r2SCAN run on SrZrSi2O7 (P21/c) finished: electrons per atom (filled shells, Zr 4d) = 1.7, band centre from the valence band top (filled shells, Zr 4d) = -3.19 eV, electrons per atom (filled shells, Si 3p) = 0.9, band centre from the valence band top (filled shells, Si 3p) = -3.89 eV, electrons per atom (filled shells, O 2p) = 5.1, band centre from the valence band top (filled shells, O 2p) = -2.26 eV
r²SCAN+rVV10 run on Po1 S1 (P1, triclinic) finished: electrons per atom (filled shells, Po 6p) = 3.7, band centre from the valence band top (filled shells, Po 6p) = -2.86 eV, electrons per atom (filled shells, S 3p) = 4.4, band centre from the valence band top (filled shells, S 3p) = -3.42 eV
r²SCAN+U run on sodium scandium molybdenum oxide (Na2ScMoO4) (P2/m, monoclinic) finished: electrons per atom (filled shells, Sc 3d) = 1.2, band centre from the valence band top (filled shells, Sc 3d) = -3.77 eV, electrons per atom (filled shells, Mo 4d) = 4.1, band centre from the valence band top (filled shells, Mo 4d) = -2.69 eV, electrons per atom (filled shells, O 2p) = 5.1, band centre from the valence band top (filled shells, O 2p) = -3.35 eV
r2SCAN run on Hf2WGa2 intermetallic (P4/mbm, tetragonal) finished: electrons per atom (filled shells, Ga 4p) = 2.4, band centre from the Fermi level (filled shells, Ga 4p) = -2.66 eV
r2SCAN run on yttrium copper germanide (Y2CuGe2) (C2/m, monoclinic) finished: electrons per atom (filled shells, Ge 4p) = 3.1, band centre from the Fermi level (filled shells, Ge 4p) = -2.92 eV
r2SCAN run on Hf2ZrFe4Si4 (Immm) finished: electrons per atom (filled shells, Hf 5d) = 3.3, band centre from the Fermi level (filled shells, Hf 5d) = -2.92 eV, electrons per atom (filled shells, Zr 4d) = 3.2, band centre from the Fermi level (filled shells, Zr 4d) = -2.44 eV, electrons per atom (filled shells, Fe 3d) = 6.8, band centre from the Fermi level (filled shells, Fe 3d) = -2.49 eV
r2SCAN run on cesium chromium sulfide (CsCr3S5) (C2/m, monoclinic) finished: electrons per atom (filled shells, Cs 5p) = 5.9, band centre from the valence band top (filled shells, Cs 5p) = -8.59 eV, electrons per atom (filled shells, Cr 3d) = 4.7, band centre from the valence band top (filled shells, Cr 3d) = -2.21 eV, electrons per atom (filled shells, S 3p) = 4.8, band centre from the valence band top (filled shells, S 3p) = -2.89 eV
r2SCAN run on scandium magnesium germanide (Sc6Mg5Ge) (Cmmm, orthorhombic) finished: electrons per atom (filled shells, Sc 3d) = 2.1, band centre from the Fermi level (filled shells, Sc 3d) = -1.10 eV, electrons per atom (filled shells, Ge 4s) = 1.5, band centre from the Fermi level (filled shells, Ge 4s) = -8.78 eV, electrons per atom (filled shells, Ge 4p) = 3.6, band centre from the Fermi level (filled shells, Ge 4p) = -2.70 eV
r2SCAN run on Sm2Zn17 intermetallic (P63/mmc, hexagonal) finished: electrons per atom (filled shells, Sm 5d) = 3.3, band centre from the Fermi level (filled shells, Sm 5d) = -2.09 eV, electrons per atom (filled shells, Zn 3d) = 10, band centre from the Fermi level (filled shells, Zn 3d) = -7.72 eV
r²SCAN+rVV10 run on C14H18I2N2P2 (P21, monoclinic) finished: electrons per atom (filled shells, N 2p) = 3.4, band centre from the valence band top (filled shells, N 2p) = -4.85 eV, electrons per atom (filled shells, I 5p) = 5.3, band centre from the valence band top (filled shells, I 5p) = -1.07 eV
r2SCAN run on As1 K2 Li1 O4 (C2/m, monoclinic) finished: electrons per atom (filled shells, O 2p) = 5.1, band centre from the valence band top (filled shells, O 2p) = -1.53 eV
r²SCAN+rVV10 run on potassium silver mercury chloride (KAgHg2Cl6) (C2/c, monoclinic) finished: electrons per atom (filled shells, K 3p) = 6.0, band centre from the valence band top (filled shells, K 3p) = -12.30 eV, electrons per atom (filled shells, Ag 4d) = 9.9, band centre from the valence band top (filled shells, Ag 4d) = -1.68 eV, electrons per atom (filled shells, Hg 5d) = 9.9, band centre from the valence band top (filled shells, Hg 5d) = -6.21 eV
r2SCAN run on La3Pt8Sb (R3m) finished: electrons per atom (filled shells, Sb 5s) = 1.6, band centre from the Fermi level (filled shells, Sb 5s) = -9.61 eV, electrons per atom (filled shells, Sb 5p) = 3.2, band centre from the Fermi level (filled shells, Sb 5p) = -3.64 eV
r2SCAN run on strontium rhodium palladium antimonide (SrRhPdSb2) (P4/nmm, tetragonal) finished: electrons per atom (filled shells, Sb 5p) = 3.6, band centre from the Fermi level (filled shells, Sb 5p) = -3.41 eV
r2SCAN run on lanthanum gallium fluoride (LaGaF6) (Fm-3m, cubic) finished: electrons per atom (filled shells, La 5d) = 0.8, band centre from the valence band top (filled shells, La 5d) = -1.58 eV, electrons per atom (filled shells, La 4f) = 0.2, band centre from the valence band top (filled shells, La 4f) = -0.97 eV, electrons per atom (filled shells, Ga 4s) = 0.4, band centre from the valence band top (filled shells, Ga 4s) = -4.48 eV
r2SCAN run on MgTiPt intermetallic (P-3m1, trigonal) finished: electrons per atom (filled shells, Ti 3d) = 3.0, band centre from the Fermi level (filled shells, Ti 3d) = -2.03 eV, electrons per atom (filled shells, Pt 5d) = 9.0, band centre from the Fermi level (filled shells, Pt 5d) = -3.94 eV
r²SCAN+U+rVV10 run on FeI2Br (Imm2) finished: electrons per atom (filled shells, Fe 3d) = 6.0, band centre from the valence band top (filled shells, Fe 3d) = -5.86 eV, electrons per atom (filled shells, I 5p) = 5.3, band centre from the valence band top (filled shells, I 5p) = -1.99 eV, electrons per atom (filled shells, Br 4p) = 5.5, band centre from the valence band top (filled shells, Br 4p) = -1.92 eV
r²SCAN+U run on cesium potassium copper fluoride (CsK2Cu2F7) (I4/mmm, tetragonal) finished: electrons per atom (filled shells, F 2p) = 5.8, band centre from the valence band top (filled shells, F 2p) = -2.89 eV
r2SCAN run on europium bismuth oxide (Eu3BiO7) (P-1, triclinic) finished: electrons per atom (filled shells, Bi 6p) = 1.1, band centre from the valence band top (filled shells, Bi 6p) = -4.82 eV, electrons per atom (filled shells, O 2p) = 4.8, band centre from the valence band top (filled shells, O 2p) = -2.65 eV
r2SCAN run on cerium nitride (Ce3N4) (R-3m, rhombohedral) finished: electrons per atom (filled shells, Ce 5d) = 1.8, band centre from the valence band top (filled shells, Ce 5d) = -2.48 eV, electrons per atom (filled shells, Ce 4f) = 0.9, band centre from the valence band top (filled shells, Ce 4f) = -1.15 eV, electrons per atom (filled shells, N 2p) = 3.8, band centre from the valence band top (filled shells, N 2p) = -1.75 eV
r2SCAN run on Ge1 Li1 O5 Ta1 (P21/c, monoclinic) finished: electrons per atom (filled shells, O 2p) = 5.0, band centre from the valence band top (filled shells, O 2p) = -2.26 eV
r2SCAN run on hafnium titanium gold nitride (HfTiAuN) (Cmcm, orthorhombic) finished: electrons per atom (filled shells, Hf 5d) = 2.9, band centre from the Fermi level (filled shells, Hf 5d) = -3.15 eV, electrons per atom (filled shells, Ti 3d) = 2.7, band centre from the Fermi level (filled shells, Ti 3d) = -2.66 eV, electrons per atom (filled shells, Au 5d) = 9.5, band centre from the Fermi level (filled shells, Au 5d) = -5.25 eV
r2SCAN run on La5RhIr2 intermetallic (Cmcm, orthorhombic) finished: electrons per atom (filled shells, Ir 5d) = 8.0, band centre from the Fermi level (filled shells, Ir 5d) = -2.78 eV
r2SCAN run on NbIr3Al2 intermetallic (P4/mmm, tetragonal) finished: electrons per atom (filled shells, Nb 4d) = 4.1, band centre from the Fermi level (filled shells, Nb 4d) = -2.67 eV, electrons per atom (filled shells, Ir 5d) = 8.1, band centre from the Fermi level (filled shells, Ir 5d) = -3.35 eV, electrons per atom (filled shells, Al 3p) = 2.2, band centre from the Fermi level (filled shells, Al 3p) = -4.91 eV
r2SCAN run on nickel silicide (Ni3Si2) (Fdd2, orthorhombic) finished: electrons per atom (filled shells, Ni 3d) = 8.9, band centre from the Fermi level (filled shells, Ni 3d) = -2.83 eV, electrons per atom (filled shells, Si 3p) = 3.0, band centre from the Fermi level (filled shells, Si 3p) = -5.77 eV
r2SCAN run on Ti2GaN (R3m) finished: electrons per atom (filled shells, Ti 3d) = 2.7, band centre from the Fermi level (filled shells, Ti 3d) = -2.51 eV, electrons per atom (filled shells, Ga 4s) = 1.2, band centre from the Fermi level (filled shells, Ga 4s) = -6.22 eV, electrons per atom (filled shells, Ga 4p) = 2.3, band centre from the Fermi level (filled shells, Ga 4p) = -2.96 eV
r2SCAN run on As1 K1 O8 P2 (P-3, trigonal) finished: electrons per atom (filled shells, P 3p) = 1.1, band centre from the valence band top (filled shells, P 3p) = -5.27 eV, electrons per atom (filled shells, O 2p) = 4.9, band centre from the valence band top (filled shells, O 2p) = -2.84 eV
r2SCAN run on ZrNb2V9 intermetallic (R-3m, rhombohedral) finished: electrons per atom (filled shells, Zr 4d) = 3.0, band centre from the Fermi level (filled shells, Zr 4d) = -1.41 eV, electrons per atom (filled shells, Nb 4d) = 4.3, band centre from the Fermi level (filled shells, Nb 4d) = -1.46 eV, electrons per atom (filled shells, V 3d) = 4.0, band centre from the Fermi level (filled shells, V 3d) = -1.31 eV
r2SCAN run on Pr7Co6Al7 intermetallic (P4/mbm, tetragonal) finished: electrons per atom (filled shells, Pr 5d) = 2.4, band centre from the Fermi level (filled shells, Pr 5d) = -2.04 eV, electrons per atom (filled shells, Co 3d) = 7.9, band centre from the Fermi level (filled shells, Co 3d) = -1.69 eV, electrons per atom (filled shells, Al 3p) = 2.2, band centre from the Fermi level (filled shells, Al 3p) = -2.24 eV
r2SCAN run on LaCu4Zn2 intermetallic (I4/mmm, tetragonal) finished: electrons per atom (filled shells, La 5d) = 3.0, band centre from the Fermi level (filled shells, La 5d) = -2.70 eV, electrons per atom (filled shells, La 4f) = 0.2, band centre from the Fermi level (filled shells, La 4f) = -2.13 eV, electrons per atom (filled shells, Cu 3d) = 9.7, band centre from the Fermi level (filled shells, Cu 3d) = -3.19 eV
r2SCAN run on Ir3CuGa4 intermetallic (I4/mmm, tetragonal) finished: electrons per atom (filled shells, Ga 4p) = 2.2, band centre from the Fermi level (filled shells, Ga 4p) = -5.16 eV
r2SCAN run on Sc2IrPd3Sn4 intermetallic (P-4m2, tetragonal) finished: electrons per atom (filled shells, Sn 5s) = 1.4, band centre from the Fermi level (filled shells, Sn 5s) = -8.00 eV, electrons per atom (filled shells, Sn 5p) = 2.9, band centre from the Fermi level (filled shells, Sn 5p) = -3.39 eV